r²SCAN ΔSCF on HSE06 geometries run on orthorhombic Hf0.5Zr0.5O2(100) film on an amorphous SiO2 substrate, Zr atom (bonded to 6 O at 1.99 to 2.47 Å; 2.3 Å from the defect's centre; 1.5 Å into the orthorhombic Hf0.5Zr0.5O2 from the interface) at an O vacancy (charge +2; 0.4 Å into the orthorhombic Hf0.5Zr0.5O2 from the interface) in a stack (remark: atoms' shifts narrowly missed their lab check; one small model of the interface; the alloy is an ordered stand-in) finished: Zr 3d BE shift vs. the same atom without the defect = 0.55 eV
HSE06 ΔSCF on r²SCAN geometries run on monoclinic O2Zr in P2_1/c, Nb on the Zr site adjacent to an O interstitial, charge -1, atom: Zr with 8 O at 2.07 to 2.39 Å, 2.2 Å from the defect (remark: such values missed their lab check, which had only other elements) finished: Zr 3d core-level binding energy shift from the defect-free crystal = 0.03 eV